MgIrP in No. 14 by GGA-PBEsol => volume 15.3 Å³/atom
Y3RhGa3Si2 in No. 189 by r²SCAN => volume 19.1 Å³/atom
Ca3CuGa3Sn2 in P-62m by PET-MAD-S 1.6 (machine-learned potential) => volume 22.7 Å³/atom
Ti6In2O in No. 225 by r²SCAN+rVV10 => volume 15.9 Å³/atom
Cu2NiGeS4 in No. 42 by MACE-MPA-0 (machine-learned potential) => volume 18.0 Å³/atom
Rb2AsOF5 in No. 107 by GGA-PBEsol => volume 17.4 Å³/atom
YCr2CoC in No. 123 by PET-OMat-S (machine-learned potential) => volume 13.0 Å³/atom
AlBAs2 in No. 160 by PET-MAD-S 1.6 (machine-learned potential) => volume 18.2 Å³/atom